{"compound": "clean Ag(111) surface after uptake of 27.8 H atoms/nm²", "system": "cell area 0.86 nm²", "method": "r2SCAN+rVV10", "remark": "a rebuilt layer, which a real surface needn't reach; this method missed its lab check on level shifts", "WF [eV]": 5.03, "work function change upon surface modification [eV]": 0.53}
{"compound": "adlayer of ZrCp on Al-terminated D023-ZrAl3(110)", "system": "A = 2.45 nm²", "method": "rev-vdW-DF2", "remark": "a forced packing, past saturation", "work function at a coverage of 4.9 per nm² [eV]": 3.38, "Δq_Bader per adsorbate (mean, negative for electron gain) at 4.9 nm⁻² [e]": 0.39}